First-principles data

Formula, Symmetry, Functional, Remark, Total-energy difference E − E_P63/mmc [meV per atom]
B3 MgO, -, DFT-r2SCAN, -, 90.35
Ti2GaN, "R3m, #160", DFT-HSE06, doubtful: it includes the strain energy of another functional's geometry, 28.82
AgAlO2, "I-42d, #122", WC, doubtful: it includes the strain energy of another functional's geometry, 139.4
Ti2AlN, "R-3m, #166", PET-OMat-S (machine-learned potential), -, 51.00
Rh3Sn, "I4/mmm, #139", DFT-HSE06, doubtful: it includes the strain energy of another functional's geometry, 5.94
V2AlC, "R3m, #160", WC, doubtful: it includes the strain energy of another functional's geometry, 13.49
CuGaO2, "I-42d, #122", HISS, doubtful: it includes the strain energy of another functional's geometry, 115.7
AuSn, "Fddd, #70", DFT-HSE06, doubtful: it includes the strain energy of another functional's geometry, 57.03